Computed values

m-ZrO2, V_Zr–Ta_Zr complex, charge -3 | DFT (r2SCAN) (remark: such values missed their lab check, which had only other elements) | initial-state shift in Zr 3d core-electron binding energy (ΔCEBE) from its perfect-crystal value, for a single atom 3.3 Å from the defect center -0.51 eV | initial-state shift in Zr 3d core-electron binding energy (ΔCEBE) from its perfect-crystal value, for a single atom 3.6 Å from the defect center -0.81 eV | initial-state shift in Zr 3d core-electron binding energy (ΔCEBE) from its perfect-crystal value, for a single atom 4.3 Å from the defect center -0.75 eV | initial-state shift in Zr 3d core-electron binding energy (ΔCEBE) from its perfect-crystal value, for a single atom 4.5 Å from the defect center -0.55 eV | initial-state shift in Zr 3d core-electron binding energy (ΔCEBE) from its perfect-crystal value, for a single atom 5.0 Å from the defect center -0.60 eV
CH2 adsorbed on the Mo(110) surface with 2.3 preadsorbed acetylacetonate ligands per nm², 1.75 nm² cell, acac: acetylacetonate | rev-vdW-DF2 (remark: this method missed its lab check on clean surfaces; the layer rearranges into a lower form than its reference; the clean surface's cell may differ in width) | ΔE_ads relative to the clean surface (positive = weaker adsorption) 0.21 eV
an adatom of Mg on free-standing monolayer 2H-MoTe2 | rev-vdW-DF2 | ground-state charge for electron chemical potential at midgap 0.00 e
monoclinic HfO2(-111), initially bare, with 0.8 HCl per nm² added, recoil ejection of Cl from the surface, kick along the outward normal to the Cl atom, which has 3 Cl-Hf bonds to the surface and is outermost, 1.31 nm² cell at 0 K, one trajectory after a recoil of 6.194 eV | r²SCAN molecular dynamics | spin moment inside the atomic spheres of the chlorine at 8.8 fs 0.00 μB | spin moment inside the atomic spheres of the chlorine at 19.3 fs 0.00 μB | spin moment inside the atomic spheres of the chlorine at 29.8 fs 0.00 μB | spin moment inside the atomic spheres of the chlorine at 40.3 fs 0.00 μB | spin moment inside the atomic spheres of the chlorine at 52.3 fs 0.00 μB
interstitial H in amorphous In-Ga-Sn oxide (In:Ga:Sn = 1:1:1), charge -1, with H bonded to Sn at 1.69 Å, and 2.17 Å from the nearest O | DFT (r2SCAN) (remark: a learned potential made the glass; this method's wavenumbers just missed their lab check) | highest hydrogen mode frequency, harmonic 1969 cm-1 | Q_B(H) -0.21 e
carbon substituting for silicon with added fluorine close to the interface of SiO2 with the (0001) and (000-1) faces of 4H-SiC, 5.8 Å into the 4H-SiC from interface 1, the Si face, (0001), of 4H-SiC against SiO2 | hybrid DFT (HSE06) (remark: one site in one model) | net spin magnetic moment in charge state +3 0.00 μB
2H-stacked MoS2 (P63/mmc) in which oxygen substitutes for 2.08% of the sulfur atoms (impurity density 7.7×10²⁰ cm⁻³), bulk layered crystal, periodic array of neutral dopants, at the undoped r2SCAN+rVV10 lattice, no spin-orbit coupling | TASK on r²SCAN+rVV10 geometries (remark: not checked against measurements; the band edge that is followed isn't the host's outermost in this method) | calculated band gap E_g of the undoped host 1.226 eV
CoCl2 adsorbed on Al/Co-terminated CoAl(110) precovered with 6.6 CH3 per nm², 0.91 nm² cell | rev-vdW-DF2 (remark: the layer rearranges into a higher form than its reference, and a lower one may exist) | net charge of the adsorbed species by Bader analysis -0.91 e | work function change upon adsorption, ΔΦ 0.86 eV | harmonic ν_max of the adsorbate 377 cm-1
Ge(100)-(2×1) with each dimer capped by two H, one per atom, plus 18.8 adsorbed O per nm², reaction 1/2 O2(g) → O(surface), 1.28 nm² cell | RPBE//r²SCAN+rVV10 (remark: r2SCAN+rVV10 missed its lab check on metals; a rebuilt layer, which a real surface needn't reach) | average reaction energy from zero to this coverage -2.28 eV | mean differential reaction energy over the coverage step from 12.5 per nm² to this coverage -2.13 eV
monoclinic Ga2O3, Li_i–Fe_Ga complex, charge +1, spin 5/2, on the Ga site with 6 O at a mean 2.00 Å, about C1 symmetry, nucleus: O with 2 Ga at 1.83 to 1.96 Å and 1 Fe at 1.94 Å, 1.94 Å from the atom with the most spin | DD-PBE0 on HSE06 geometries | Fermi contact hyperfine coupling a_iso of ¹⁷O -13.7 MHz | ¹⁷O dipolar hyperfine coupling T (A∥ = a_iso + 2T) -2.60 MHz | ¹⁷O NQCC 4.41 MHz | net spin within the atom's Voronoi cell 0.144 electrons
the gas-phase ligand exchange Ru(CH3)Cp(CO)2 + AlCl3 → RuCpCl(CO)2 + Al(CH3)Cl2 | transition-state theory with Eckart tunneling on PBE0-D3(BJ)//ωB97X-D3(BJ) (remark: not checked against measurements) | log₁₀ of the rate coefficient in cm³ molecule⁻¹ s⁻¹ at 100 °C in the high-pressure limit -20.7 | log₁₀ of the rate coefficient in cm³ molecule⁻¹ s⁻¹ at 200 °C in the high-pressure limit -19.5 | log₁₀ of the rate coefficient in cm³ molecule⁻¹ s⁻¹ at 300 °C in the high-pressure limit -18.8 | log₁₀ of the rate coefficient in cm³ molecule⁻¹ s⁻¹ at 400 °C in the high-pressure limit -18.2
the gas-phase ion-pair formation e⁻ + CoCp(OH2) → Co(OH2)⁺ + Cp⁻ + e⁻ | CCSD(T)//ωB97X-D3(BJ) (remark: not checked against measurements; some of this molecule's thresholds have a large triples correction) | thermochemical threshold at 0 K 8.22 eV
diamond cubic Si in Fd-3m, interstitial Pt, net spin 1 μB at charge +1 and 0 μB at charge 0 | HSE06 + one-dimensional multiphonon theory (remark: from an extrapolated curve; such values missed their lab check badly, and real capture can be far faster) | direct nonradiative multiphonon hole capture cross section at room temperature, initial charge state 0 2.1e-14 cm² | direct nonradiative multiphonon hole capture cross section at T = 450 K, initial charge state 0 1.6e-14 cm² | C_p (300 K, direct multiphonon capture, defect charge q = 0 before capture) 3.2e-07 cm³/s | activation energy of the hole capture cross section near 300 K for charge state 0 -0.02 eV
the reaction Rh(acac)(CO)2* → Rh(CO)2* + acac* on Rh(211) precovered with 7.9 O per nm², 1.78 nm² cell, acac: acetylacetonate | RPBE//rev-vdW-DF2 (remark: the surface itself rearranges; DFT didn't follow the whole path) | transition-state level on the energy profile, with the gas-phase reactant as zero 1.64 eV
a-InZnO (In:Zn = 1:1), O atom (bonded to 2 In and 1 Zn; 3.49 Å from the defect) at interstitial H (charge -1; as H on metal; nearest metals Zn at 1.6 Å, Zn at 1.6 Å, In at 2.9 Å, In at 2.9 Å and In at 3.2 Å) | DFT (r2SCAN) (remark: such values missed their lab check; a learned potential made the glass; usually not the lowest form at this charge; includes a lasting rearrangement of the glass) | ¹⁷O C_Q 5.49 MHz | asymmetry η_Q of the quadrupole coupling tensor 0.40
gaseous SnMe2(CF3), name: dimethyl(trifluoromethyl)tin | CCSD(T)//ωB97X-D3(BJ) (remark: not checked against measurements) | vertical ionization potential 8.13 eV | IE_ad 7.19 eV | EA_v 1.71 eV | adiabatic EA 2.42 eV | vertical detachment energy of the anion 2.88 eV
InGaZnO4 in P2/m, Li on Zn's site next to Mg on Zn's site, Ga and Zn ordered in rows, charge 0, spin 1/2, about C1 symmetry, nucleus: Mg with 5 O at 1.97 to 2.17 Å, part of the defect, 4.1 Å from the atom with the most spin | r²SCAN on HSE06 geometries | ²⁵Mg nuclear quadrupole coupling constant -2.54 MHz | net spin within the atom's Voronoi cell 0.000 electrons
gaseous i-C3F7OCH3, name: heptafluoroisopropyl methyl ether | binary-encounter-Bethe (BEB) theory on G0W0 levels//ωB97X-D3(BJ) (remark: this method missed its lab check) | maximum total electron ionization cross section σ_max 16.6 Å²
Al3 Pd2 in No. 164, freestanding 1.9-nm-thick (10-10)-oriented thin film, 16 atomic layers, both faces Al-terminated, 300 K, current along [1-210] | DFT (r2SCAN) (remark: not checked against measurements) | ballistic conductance per unit width at E − E_F = -0.2 eV 11.4 G₀/nm | ballistic conductance per unit width at E − E_F = -0.1 eV 11.2 G₀/nm | ballistic conductance per unit width at E − E_F = +0.1 eV 11.0 G₀/nm | ballistic conductance per unit width at E − E_F = +0.2 eV 12.7 G₀/nm
adsorbed Sb3 cluster on fully H-capped 4H-SiC(0001) (one Si–H bond per top-layer Si), lowest form found, unreacted with the surface | DFT-PBEsol (remark: the same calculation in r2SCAN+rVV10 missed its lab check; rests on an intact structure that is metastable against reacting with the surface) | binding energy per atom relative to isolated adatoms (positive = bound) 2.02 eV | energy cost of splitting off one atom as an isolated adatom 2.63 eV
third TS in the aqueous-phase Sn-O bond cleavage of Sn(OH)-OSnOH (a cluster model of SnO) by H2O2 without breaking its O-O bond, 3 further explicit waters, etchant at 1 mol/L, a path on which the metal first binds the new group; at this point: Sn-O breaks and H transfer | ωB97M-V/SMD//B3LYP-D4 | Wiberg bond index (WBI) for the Sn-O bond to the departing group 0.08 | net atomic charge of the tin centre from intrinsic atomic orbitals 1.14 e | IAO charge q(O) of the leaving atom -0.89 e
ordered Ga0.5Al0.5Sb in No. 115, Be_Ga center, an ordered alloy | r²SCAN+rVV10 with HSE06 band edges + a hydrogenic model with r²SCAN's band mass (remark: spin-orbit coupling matters here, and is left out; this method missed its lab check) | (−/0) acceptor level above the valence band 0.02 eV | (−/0) acceptor level below the conduction band 1.07 eV
Ca/Ti co-substituted wurtzite AlN with cation-site fractions of 16.7% Ca and 16.7% Ti, (0001) film at 0% biaxial strain, one quasi-random Al32Ca8Ti8N48 cell, lowest unconstrained path found for polarization reversal in 48 formula units | r²SCAN+rVV10 | volume per cation at the transition state 23.45 Å3 | c/a ratio at the transition state 1.578 | calculated energy gap (at the transition state) 1.85 eV
the gas-phase ligand exchange Ti(CH3)Cl3 + SiH2Cl2 → TiH(CH3)Cl2 + SiHCl3 | ωB97M-V//ωB97X-D3(BJ) | Eckart tunnelling factor κ at 100 °C for the highest TS 1 | Eckart tunnelling factor κ at 200 °C for the highest TS 1 | Eckart tunnelling factor κ at 300 °C for the highest TS 1 | Eckart tunnelling factor κ at 400 °C for the highest TS 1